First-principles data

With PBEsol, we obtain for MgZr<sub>2</sub>ScRu<sub>2</sub> in I4mm, No. 107 a DOS near E<sub>F</sub> (about ±0.4 eV) of 0.667 states/eV per atom. Calculations on Ir<sub>5</sub>Co<sub>7</sub> in P3m1, No. 156 with mBEEF (remark: not the ground state) yield a DOS near E<sub>F</sub> (about ±0.4 eV) of 0.941 states/eV per atom, a spin polarization near the Fermi level of -19.54 % and a largest single-site spin moment (m<sub>max</sub>) of 2.043 Bohr magnetons. With r²SCAN, we obtain for Bi3TiAl2O9 in P-3m1 (remark: doubtful: the cells may be in different spin or electronic states, so their differences needn't come from the stated change) a DOS near E<sub>F</sub> (about ±0.4 eV) of 0.281 states/eV per atom. Calculations on Nb<sub>4</sub>CoPt<sub>3</sub>Al<sub>4</sub> in Pm, No. 6 (under uniaxial strain of -0.8% in the [010] direction) with PBEsol yield a DOS near E<sub>F</sub> (about ±0.4 eV) of 0.618 states/eV per atom, a strain energy E<sub>s</sub> of 0.217 meV atom⁻¹ and an applied uniaxial stress (σ > 0 for tension) of -0.655 GPa. With r²SCAN, we obtain for ordered Nb<sub>3</sub>In<sub>0.25</sub>Al<sub>0.75</sub> in Pmmm, No. 47 (under uniaxial strain of -0.75% in the [010] direction) a DOS near E<sub>F</sub> (about ±0.4 eV) of 1.138 states/eV per atom, a strain energy E<sub>s</sub> of 0.720 meV atom⁻¹ and an applied uniaxial stress (σ > 0 for tension) of -1.265 GPa. With vdW-DF-C09, we obtain for MgLaPtIn<sub>3</sub> in Pmma, No. 51 a DOS near E<sub>F</sub> (about ±0.4 eV) of 0.376 states/eV per atom. Calculations on YMn2Co2 intermetallic in I4/mmm (+1% biaxial strain in the (110) plane, other dimensions held) with r²SCAN (remark: doubtful) yield a DOS near E<sub>F</sub> (about ±0.4 eV) of 0.616 states/eV per atom, a largest single-site spin moment (m<sub>max</sub>) of 3.483 Bohr magnetons, a strain energy E<sub>s</sub> of 2.460 meV atom⁻¹ and a mean in-plane stress (negative in compression) of 2.527 GPa. Calculations on Ti<sub>4</sub>InAs<sub>3</sub> in P6<sub>3</sub>/mmc, No. 194 with SCAN yield a DOS near E<sub>F</sub> (about ±0.4 eV) of 0.649 states/eV per atom. With PBEsol, we obtain for Ti6Nb3FeRu2 in Cmmm (-1.5% uniaxial strain along [100]) a DOS near E<sub>F</sub> (about ±0.4 eV) of 0.857 states/eV per atom, a strain energy E<sub>s</sub> of 1.344 meV atom⁻¹ and an applied uniaxial stress (σ > 0 for tension) of -1.800 GPa. Calculations on NbGe<sub>2</sub> in Pnma, No. 62 with PBEsol yield a DOS near E<sub>F</sub> (about ±0.4 eV) of 0.561 states/eV per atom, a Hill shear modulus of 89.82 GPa, a Hill-averaged Young's modulus of 224.1 GPa, a VRH Poisson's ratio of 0.248, an aggregate compressional wave velocity V<sub>P</sub> of 5.823 km/s and a polycrystalline transverse sound velocity of 3.373 km/s. With r²SCAN, we obtain for BeTl<sub>2</sub>PbTe<sub>4</sub> in Fmm2, No. 42 (in the BeTl<sub>2</sub>GeTe<sub>4</sub> lattice) a DOS near E<sub>F</sub> (about ±0.4 eV) of 0.305 states/eV per atom. With PBEsol, we obtain for TiW<sub>2</sub>Mo<sub>4</sub>Al in R3m, No. 160 (R3m site ordering, fraction of unlike pairs = 50%) a DOS near E<sub>F</sub> (about ±0.4 eV) of 0.854 states/eV per atom and an energy relative to the R-3m ordering with 100% unlike pairs of 14.66 meV atom⁻¹. Calculations on Fe<sub>2</sub>Cr<sub>3</sub>S<sub>8</sub> in R3m, No. 160 with LAK yield a DOS near E<sub>F</sub> (about ±0.4 eV) of 0.352 states/eV per atom, a spin polarization near the Fermi level of 36.69 % and a largest single-site spin moment (m<sub>max</sub>) of 3.527 Bohr magnetons. Calculations on AuZn<sub>5</sub> in P2<sub>1</sub>/m, No. 11 (-0.75% equibiaxial strain in (010)) with PBEsol yield a DOS near E<sub>F</sub> (about ±0.4 eV) of 0.265 states/eV per atom, a strain energy E<sub>s</sub> of 0.774 meV atom⁻¹ and a mean in-plane stress (negative in compression) of -0.798 GPa. Calculations on InSbTe<sub>3</sub> in Cmm2, No. 35 with r2SCAN+D3(BJ) yield a DOS near E<sub>F</sub> (about ±0.4 eV) of 0.314 states/eV per atom and an energy relative to the ordered Cmc21 structure of 29.98 meV atom⁻¹. With optB86b-vdW, we obtain for Ta<sub>6</sub>CrOsRu<sub>4</sub> in Immm, No. 71 a DOS near E<sub>F</sub> (about ±0.4 eV) of 0.917 states/eV per atom. Calculations on Bi<sub>2</sub>Ta<sub>2</sub>O<sub>7</sub> in Fd-3m, No. 227 with r²SCAN yield a DOS near E<sub>F</sub> (about ±0.4 eV) of 0.534 states/eV per atom. Calculations on LaMoAl<sub>4</sub> in Pmma, No. 51 with PBEsol yield a DOS near E<sub>F</sub> (about ±0.4 eV) of 0.523 states/eV per atom. With MS-B86bl, we obtain for ZrSnTe<sub>10</sub> in Amm2, No. 38 (at 4 GPa) a DOS near E<sub>F</sub> (about ±0.4 eV) of 0.374 states/eV per atom. Calculations on TaNi<sub>2</sub>Mo<sub>8</sub> in C2/m, No. 12 with LDA yield a DOS near E<sub>F</sub> (about ±0.4 eV) of 0.994 states/eV per atom. With OFR2, we obtain for Ta<sub>3</sub>GaC<sub>2</sub> in P6<sub>3</sub>/mmc, No. 194 a DOS near E<sub>F</sub> (about ±0.4 eV) of 0.224 states/eV per atom. Calculations on Ni<sub>2</sub>CuAuSe<sub>8</sub> in C2/m, No. 12 with vdW-DF-C09 yield a DOS near E<sub>F</sub> (about ±0.4 eV) of 0.488 states/eV per atom. Calculations on FeCo<sub>3</sub>Pd in P-1, No. 2 (under uniaxial strain of +0.5% in the [010] direction) with r²SCAN yield a DOS near E<sub>F</sub> (about ±0.4 eV) of 0.794 states/eV per atom, a spin polarization near the Fermi level of -68.59 % and a largest single-site spin moment (m<sub>max</sub>) of 2.971 Bohr magnetons. Calculations on IrAlO<sub>4</sub> in I4<sub>1</sub>md, No. 109 (under uniaxial strain of +2% in the [110] direction) with LDA yield a DOS near E<sub>F</sub> (about ±0.4 eV) of 0.343 states/eV per atom.